Q: What does r²SCAN+rVV10 give for EuSO4 in R3m?
A: The theoretical E_g^dir is 1.63 eV.

Task: estimate the HSE06 result for CuLi5O3 in #71.
Answer: theoretical E_g^dir 4.04 eV

Q: What does PBE give for Ni2Mn5O12 in P-1?
A: The theoretical E_g^dir is 0.60 eV.

Task: estimate the HSE06 result for Cs3P7 in P41.
Answer: theoretical E_g^dir 3.05 eV, mass per unit volume 2.87 g/cm³ and energy above the convex hull of competing phases 22 meV atom⁻¹

Q: What does HSE06 give for O8Se2Th5 in #139?
A: The theoretical E_g^dir is 2.12 eV.

Task: estimate the PBE result for Cl7Cs3Ni2 in #139.
Answer: theoretical E_g^dir 1.10 eV

Q: What does HSE06 give for Lu2Se3 in #70?
A: The theoretical E_g^dir is 1.99 eV.

Task: estimate the r2SCAN result for Fe3K2LiSe4 in #15.
Answer: theoretical E_g^dir 0.62 eV